## rutile-type RuO2, (001)-plane biaxial strain: +2.4%, cell clamped out of plane
LDA results
density of states within about 0.2 eV of the Fermi level: 0.646 states/eV per atom

## NaCl-type BiY
GGA-PBE results
density of states within about 0.2 eV of the Fermi level: 0.150 states/eV per atom

## hexagonal MnSe (P63/mmc, #194)
PW91 results
remark: not the ground state
density of states within about 0.2 eV of the Fermi level: 0.601 states/eV per atom
mean Fermi velocity: 4.326 10⁵ m/s
spin polarisation near the Fermi level: 7.11 %
largest spin moment on one atom: 4.134 μB

## orthorhombic SnV3Nb3Ge (Pmm2, #25), uniaxially strained by -2.4% along [010]
GGA-PBE results
density of states within about 0.2 eV of the Fermi level: 1.315 states/eV per atom
energy relative to the unstrained cell: 5.148 meV/atom
uniaxial stress, positive in tension: -4.538 GPa

## rhombohedral CoIrSi4 (R-3m, #166), P = 1.5 GPa
r²SCAN results
density of states within about 0.2 eV of the Fermi level: 0.296 states/eV per atom

## hexagonal AgNiLa (P-62m, #189)
GGA-PBE results
density of states within about 0.2 eV of the Fermi level: 0.574 states/eV per atom

## rhombohedral AgSbTe2
r²SCAN results
density of states within about 0.2 eV of the Fermi level: 0.235 states/eV per atom
mean Fermi velocity: 6.779 10⁵ m/s

## trigonal Sn2GePb (P3m1, #156)
GGA-PBEsol results
density of states within about 0.2 eV of the Fermi level: 0.173 states/eV per atom

## orthorhombic CoRu7 (Cmmm, #65), at the lattice parameters of Fe7Co
GGA-PBEsol results
density of states within about 0.2 eV of the Fermi level: 1.274 states/eV per atom
spin polarisation near the Fermi level: -12.75 %
largest spin moment on one atom: 0.583 μB

## orthorhombic TiTaO4 (Cmmm, #65), biaxial ε∥ = +0.75%, (100) plane
WC results
density of states within about 0.2 eV of the Fermi level: 0.536 states/eV per atom
spin polarisation near the Fermi level: 55.57 %
largest spin moment on one atom: 0.493 μB

## monoclinic B2NSb (C2/m, #12)
rVV10 results
remark: doubtful
density of states within about 0.2 eV of the Fermi level: 0.086 states/eV per atom

## hexagonal RhLi (P-6m2, #187), at the lattice parameters of LiPt
GGA-PBE results
density of states within about 0.2 eV of the Fermi level: 1.006 states/eV per atom
Drude plasma energy (mean over directions): 6.703 eV
Drude plasma energy (in the basal plane): 8.188 eV
resistivity times mean free path, ρλ (mean over directions): 7.290 10⁻¹⁶ Ω m²
resistivity times mean free path, ρλ (in the basal plane): 4.900 10⁻¹⁶ Ω m²

## hexagonal HfB2 (P6/mmm, #191), at the lattice parameters of AlB2
GGA-PBEsol results
density of states within about 0.2 eV of the Fermi level: 0.084 states/eV per atom

## rhombohedral TiZrN2 (R-3m, #166), at the lattice parameters of ZrMoN2
r²SCAN results
density of states within about 0.2 eV of the Fermi level: 0.401 states/eV per atom
mean Fermi velocity: 6.471 10⁵ m/s

## trigonal Si2CGe (P3m1, #156)
WC results
density of states within about 0.2 eV of the Fermi level: 0.222 states/eV per atom
mean Fermi velocity: 4.906 10⁵ m/s

## monoclinic Pt3NiSi4 (Pm, #6), biaxial ε∥ = +2%, (100) plane
vdW-DF-C09 results
density of states within about 0.2 eV of the Fermi level: 0.307 states/eV per atom

## tetragonal CoMnLi2As2 (P-4m2, #115)
revTPSS results
remark: doubtful
density of states within about 0.2 eV of the Fermi level: 0.476 states/eV per atom
spin polarisation near the Fermi level: 19.41 %
largest spin moment on one atom: 2.903 μB

## C15 Al2Lu
SCAN results
density of states within about 0.2 eV of the Fermi level: 0.549 states/eV per atom

## orthorhombic NbRuO4 (Cmmm, #65), (001)-plane biaxial strain: +2.4%, cell clamped out of plane
r²SCAN results
density of states within about 0.2 eV of the Fermi level: 0.356 states/eV per atom
spin polarisation near the Fermi level: -69.54 %
largest spin moment on one atom: 1.009 μB

## tetragonal NbZrBa2O6 (P4/mmm, #123), uniaxially strained by -3% along [001]
revPBE results
density of states within about 0.2 eV of the Fermi level: 0.222 states/eV per atom
energy relative to the unstrained cell: 11.13 meV/atom
uniaxial stress, positive in tension: -8.390 GPa

## cubic Fe2Sc (Fd-3m, #227)
GGA-PBEsol results
density of states within about 0.2 eV of the Fermi level: 0.716 states/eV per atom
spin polarisation near the Fermi level: 16.92 %
shear modulus (Hill average): 72.65 GPa
Young's modulus (Hill average): 188.7 GPa
elastic constant C11: 233.9 GPa
elastic constant C12: 117.5 GPa

## rhombohedral NbBSn2 (R3m, #160)
WC results
density of states within about 0.2 eV of the Fermi level: 0.482 states/eV per atom
mean Fermi velocity: 4.896 10⁵ m/s

## hexagonal ReWSe2Te2 (P-6m2, #187)
GGA-PBE results
density of states within about 0.2 eV of the Fermi level: 0.500 states/eV per atom

## Ni4AgAuSn2 (P4/mmm)
LAK results
density of states within about 0.2 eV of the Fermi level: 0.507 states/eV per atom

## monoclinic SnHfSe2Te2 (Pm, #6), biaxial ε∥ = +1.2%, (100) plane
rev-vdW-DF2 results
density of states within about 0.2 eV of the Fermi level: 0.332 states/eV per atom
energy relative to the unstrained cell: 2.047 meV/atom
mean in-plane stress, positive in tension: 0.880 GPa

## hexagonal PbCdTeSe (P-6m2, #187)
PW91 results
density of states within about 0.2 eV of the Fermi level: 0.056 states/eV per atom

## tetragonal CuRh4Fe5 (P4/m, #83)
GGA-PBEsol results
density of states within about 0.2 eV of the Fermi level: 0.982 states/eV per atom
spin polarisation near the Fermi level: -76.32 %
largest spin moment on one atom: 3.184 μB

## WSiC2 (R3m)
GGA-PBEsol results
density of states within about 0.2 eV of the Fermi level: 0.394 states/eV per atom
mean Fermi velocity: 3.428 10⁵ m/s

## tetragonal Cr2Nb2CN (P4mm, #99), uniaxially strained by -3% along [100]
LDA results
density of states within about 0.2 eV of the Fermi level: 0.391 states/eV per atom
energy relative to the unstrained cell: 14.41 meV/atom
uniaxial stress, positive in tension: -14.29 GPa

## trigonal Al2B2N3P (P3m1, #156)
MS2 results
density of states within about 0.2 eV of the Fermi level: 0.214 states/eV per atom

## rhombohedral BiAgO3 (R-3, #148), biaxial ε∥ = -2.4%, (0001) plane
GGA-PBEsol results
remark: doubtful
density of states within about 0.2 eV of the Fermi level: 0.213 states/eV per atom

## orthorhombic TaTiSiGe (Pmmm, #47)
LDA results
density of states within about 0.2 eV of the Fermi level: 0.477 states/eV per atom